DFT results

* Mg2NiGa2 (C2/m, No. 12): r²SCAN unscreened Drude ħω_p 6.04 eV, minimum Drude plasma frequency over polarization directions 4.89 eV, lowest volume plasmon energy Ep 13.81 eV, quasi-static Q_LSPR (−ε1/ε2) at 633 nm 0.56, percentage of solar radiation absorbed by an opaque slab 31 %, luminous transmittance of a 10 nm thick film 27 %
* Sc3RhAl3Sn2 (P-62m, No. 189): r²SCAN unscreened Drude ħω_p 2.95 eV, lowest volume plasmon energy Ep 15.08 eV, percentage of solar radiation absorbed by an opaque slab 51 %, luminous transmittance of a 10 nm thick film 24 %, spectral width of the hyperbolic regime 0.00 eV, ⟨ε2^inter⟩ (800–2500 nm) 18
* La3Ga5 (Cmcm, No. 63): r²SCAN unscreened Drude ħω_p 2.03 eV, minimum Drude plasma frequency over polarization directions 1.65 eV, lowest volume plasmon energy Ep 12.70 eV, percentage of solar radiation absorbed by an opaque slab 46 %, luminous transmittance of a 10 nm thick film 24 %, spectral width of the hyperbolic regime 0.00 eV
* Sr2Zn3Al5 (Ibam, No. 72): r²SCAN unscreened Drude ħω_p 5.08 eV, minimum Drude plasma frequency over polarization directions 4.87 eV, lowest volume plasmon energy Ep 12.62 eV, percentage of solar radiation absorbed by an opaque slab 40 %, luminous transmittance of a 10 nm thick film 22 %, spectral width of the hyperbolic regime 0.00 eV
* TiCoPt2 (P4/mmm, No. 123): r²SCAN unscreened Drude ħω_p 2.91 eV, minimum Drude plasma frequency over polarization directions 2.36 eV, lowest volume plasmon energy Ep 11.79 eV, percentage of solar radiation absorbed by an opaque slab 38 %, luminous transmittance of a 10 nm thick film 10 %, spectral width of the hyperbolic regime 0.00 eV
* MoNi6Sb (Pmm2): r²SCAN unscreened Drude ħω_p 3.18 eV, minimum Drude plasma frequency over polarization directions 2.59 eV, lowest volume plasmon energy Ep 14.84 eV, quasi-static Q_LSPR (−ε1/ε2) at 633 nm 0.10, percentage of solar radiation absorbed by an opaque slab 36 %, luminous transmittance of a 10 nm thick film 13 %
* BaPt2Si (Pnma, No. 62): r²SCAN unscreened Drude ħω_p 2.32 eV, minimum Drude plasma frequency over polarization directions 1.79 eV, lowest volume plasmon energy Ep 11.97 eV, quasi-static Q_LSPR (−ε1/ε2) at 633 nm 0.04, percentage of solar radiation absorbed by an opaque slab 48 %, luminous transmittance of a 10 nm thick film 32 %
* Sc4RhPd2Au (R-3m, No. 166): r²SCAN unscreened Drude ħω_p 5.60 eV, minimum Drude plasma frequency over polarization directions 5.45 eV, lowest volume plasmon energy Ep 11.35 eV, quasi-static Q_LSPR (−ε1/ε2) at 633 nm 0.54, percentage of solar radiation absorbed by an opaque slab 38 %, luminous transmittance of a 10 nm thick film 51 %
* Ni6Zn5Si (Immm, No. 71): r²SCAN unscreened Drude ħω_p 5.43 eV, minimum Drude plasma frequency over polarization directions 4.51 eV, lowest volume plasmon energy Ep 15.80 eV, quasi-static Q_LSPR (−ε1/ε2) at 633 nm 0.57, percentage of solar radiation absorbed by an opaque slab 37 %, luminous transmittance of a 10 nm thick film 37 %
* MnCo3 (Pmmn): r²SCAN unscreened Drude ħω_p 5.46 eV, minimum Drude plasma frequency over polarization directions 4.97 eV, lowest volume plasmon energy Ep 10.27 eV, quasi-static Q_LSPR (−ε1/ε2) at 633 nm 0.20, percentage of solar radiation absorbed by an opaque slab 35 %, luminous transmittance of a 10 nm thick film 18 %
* Ti5Zn (P-62m, No. 189): r²SCAN unscreened Drude ħω_p 1.62 eV, minimum Drude plasma frequency over polarization directions 1.40 eV, lowest volume plasmon energy Ep 15.66 eV, quasi-static Q_LSPR (−ε1/ε2) at 633 nm 0.13, percentage of solar radiation absorbed by an opaque slab 39 %, luminous transmittance of a 10 nm thick film 19 %
* TiPdCuZn (F-43m, No. 216): r²SCAN unscreened Drude ħω_p 4.12 eV, lowest volume plasmon energy Ep 13.39 eV, quasi-static Q_LSPR (−ε1/ε2) at 633 nm 0.02, percentage of solar radiation absorbed by an opaque slab 45 %, luminous transmittance of a 10 nm thick film 31 %, ⟨ε2^inter⟩ (800–2500 nm) 34